DFT results

DD-PBE0 on HSE06 geometries predicts that an oxygen interstitial (O_i) in orthorhombic HfO2 [Pca2_1] (charge -1, spin 1/2, about C1 symmetry, nucleus: Hf with 7 O at 2.05 to 2.21 Å, 2.07 Å from the atom with the most spin) (remark: this charge is never the stable one; the electron may be partly the host's own) has a net spin on the atom (in its Voronoi cell) of -0.008 electrons.
DFT (r2SCAN) predicts that a freestanding (100) thin film (t = 1.29 nm) of cubic NiAl [Pm-3m] (9 atomic layers, both faces Al-terminated, with 6.1 H atoms/nm² adsorbed in an ordered layer on the top face) has a density of states at the Fermi level (per atom of the conductor) of 0.496 states/(eV atom).
rev-vdW-DF2 gives HfCp2Me2 adsorbed on bare Cu(111) (coverage 1.14 per nm², intact) (remark: the same calculation in r2SCAN+rVV10 missed its lab check) an adsorption energy (negative if bound) of -0.71 eV.
r2SCAN+rVV10 predicts that the etch step *AlF2 + *O + HF(g) + HF(g) → *AlF2-F + *O-H + HF(g) (HF splitting its H-F bond over AlF2 and O, with a second HF as the proton's relay) on amorphous Al2O3 surface with 7.2 fluorine atoms per square nanometer (at a site with one Al that starts bonded to F at 1.65, F at 1.72, O at 1.79 and O at 1.82 Å, 1.11 nm² cell) (remark: one patch of a glass that a learned potential made; one site of one small amorphous model; the product has a lower form; the surface is metastable, as it has a lower form) has a highest occupied level of the slab (after the step, with any gaseous product gone, relative to vacuum) of -8.14 eV, a lowest unoccupied level of the slab (after the step, with any gaseous product gone, relative to vacuum) of -4.06 eV and a change in the cell's outward dipole (after the step, with any gaseous product gone, from the surface before the step) of -0.08 e Å.
harmonic transition-state theory on rev-vdW-DF2 gives splitting of C2H2(ads) into 2 CH(ads) fragments over Si-terminated tetragonal MoSi2 (112) (remark: this method missed its lab check on barriers; the surface itself rearranges) a log10 of the forward rate constant in s⁻¹ (200 °C) of 2.2, a log10 of the forward rate constant in s⁻¹ (300 °C) of 4.1, a log10 of the forward rate constant in s⁻¹ (400 °C) of 5.5, a log10 of the backward rate constant in s⁻¹ (300 °C, per site at unit coverages) of -1.4 and a log10 of the reaction probability per collision from the gas (300 °C) of 0.0.
r2SCAN+rVV10 gives the removal of one surface atom as SiF(g) on Si0.5Ge0.5(100)-(2×1), initially with one H on each dimer atom, in which 0.8 H per nm² have been swapped for F (1.23 nm² cell) (remark: not checked against measurements; an upper bound; one random arrangement of the alloy) a removal energy (at the easiest site found, with any ligands taken from the surface) of 6.15 eV.
ωB97M-V//ωB97X-D3(BJ) predicts that the vapor-phase ligand metathesis of TiF4 with BCl3 giving TiClF3 and BCl2F (remark: not checked against measurements; part of the path wasn't followed, so the barrier may be higher) has a transition-state enthalpy at 298 K (relative to the separated reactants, singlet path) of 13.6 kJ/mol.
PBE0-D3(BJ)/SMD//B3LYP-D4 predicts that HCl-mediated Sc–N bond scission in the ScN model cluster Sc(OH)2(H2O)-NHSc(OH)2(H2O) in water (3 further explicit waters, etchant at 1 mol/L, its parts already together, a path on which the metal first binds the new group) (remark: this method missed its lab check; the metal has fewer neighbors than in many solids, so may react far more easily than its film; the metal may hold too few waters; ωB97M-V's barriers on metals are below measured ones; forms with a further bridge, which can be much lower, were left out) has a Gibbs energy barrier at 25 °C (largest rise from the reactants or any minimum reached first) of 54.3 kJ/mol and a log10 of the Eyring rate per bond in s⁻¹ (25 °C, 1 mol/L of preassociated etchant) of 3.3.